Calculated properties

[r²SCAN] Si [Fd-3m], gallium interstitial at the 90° Shockley partial, Burgers vector 1/6⟨112⟩, line along ⟨110⟩, glide plane (111), core structure: glide set, with the single-period reconstruction, one defect per 15.4 Å of line: d_min(Ga–X) in bulk, X = any neighboring atom, charge state +1 = 2.48 Å, Lowdin charge of Ga, bulk defect in charge state +1 = -0.04 e